Simulation summary

evGW0@r2SCAN predicts that monoclinic Al3 As1 Ga1 P3 in Pm has a calculated electronic band gap of 2.42 eV.

PET-OMat-S (machine-learned potential) predicts that monoclinic In2 O5 Sr2 in C2/m has a bulk modulus B of 108 GPa.

r2SCAN predicts that Au4SnSb in C2/m has a N(E) within ~0.2 eV of EF of 0.398 states/eV per atom, a direction-averaged Drude plasma frequency of 7.723 eV and an orientationally averaged ρλ figure of merit of 9.696 10⁻¹⁶ Ω m².

r2SCAN predicts that HfTaAsP in P-6m2 has a density of 10.87 g/cm3, a mean distance to the closest neighbouring atom of 2.549 angstrom, an a of 3.687 angstrom, a cell length c of 12.08 angstrom and an average distance from the Ta site to its 6 nearest neighbors of 2.587 angstrom.